Simulation summary

Task: estimate the DFT (LDA) result for the point defect In_Pd in PdNi (space group R3̄m, no. 166) (doped with 6.25% indium) (remark: doubtful).
Answer: net spin magnetization integrated over the cell 13.89 μ_B

Q: What does DFT (LDA) give for the neutral point defect Hᵢ in thortveitite-type magnesium diarsenate (supercell of 33 atoms)?
A: The net spin magnetization integrated over the cell is 1 μ_B and the largest local magnetic moment (spin contribution) is 0.533 μ_B.

Task: estimate the DFT (PBEsol) result for the neutral point defect Tiᵢ in benitoite (BaTiSi₃O₉) (supercell of 28 atoms).
Answer: net spin magnetization integrated over the cell 4 μ_B and largest local magnetic moment (spin contribution) 1.787 μ_B

Task: estimate the DFT (PBEsol) result for the point defect Mn_Cu in LaYAuCuO₄ (space group P6̄m2, no. 187) (1 in every 6 substituted).
Answer: net spin magnetization integrated over the cell 4 μ_B

Q: What does DFT (PBEsol) give for the point defect La_Zr in monoclinic zirconium(IV) oxide (space group P2₁/c, no. 14) (1 in every 8 substituted)?
A: The net spin magnetization integrated over the cell is 0.998 μ_B and the largest local magnetic moment (spin contribution) is 0.134 μ_B.

Task: estimate the DFT (PBEsol) result for a neutral C vacancy (site 4 of 5) in SnSi4C5 (space group Cm) (30-atom cell) (remark: doubtful: the moment doesn't fit the electron count, so bands are partly filled on this k-mesh).
Answer: net spin magnetization integrated over the cell 1.185 μ_B and largest local magnetic moment (spin contribution) 0.161 μ_B

Q: What does vdW-DF-C09 give for a neutral O vacancy (site 1 of 4) in HfNbTi2O8 (space group Cmm2) (24-atom cell)?
A: The net spin magnetization integrated over the cell is 1.734 μ_B and the largest local magnetic moment (spin contribution) is 0.472 μ_B.

Task: estimate the DFT (PBEsol) result for Se substituting for Br in a sheet of MoAsBr (1 in 12) (remark: doubtful: the moment doesn't fit the electron count, so bands are partly filled on this k-mesh).
Answer: net spin magnetization integrated over the cell 0.544 μ_B and largest local magnetic moment (spin contribution) 0.049 μ_B